Calculated properties

compound  symmetry  method  result
β-tin Si  I41/amd  PBEsol  mean density of states in a window of roughly ±0.2 eV centred on E_F 0.352 states/eV per atom; average electron speed at the Fermi level 12.64 10⁵ m/s
GaN3Sc2  P-3m1, trigonal  PBE  lowest q = 0 optical phonon frequency ν_opt (minus sign if imaginary) 108.9 1/cm; average ε_∞ 9.707; directionally averaged long-wavelength refractive index 3.116